DFT results

When tetragonal NiPt2Zn3 (P4/mmm) is calculated with r2SCAN meta-GGA, the optical reflectivity R at 450 nm is 49 %, the optical reflectivity R at 550 nm is 56 %, the optical reflectivity R at 633 nm is 62 % and the optical reflectivity R at 650 nm is 63 %.
We ran r2SCAN meta-GGA on YMgSi (P-62m) and found that its optical reflectivity R at 450 nm is 51 %, its optical reflectivity R at 550 nm is 50 %, its optical reflectivity R at 633 nm is 47 % and its optical reflectivity R at 650 nm is 46 %.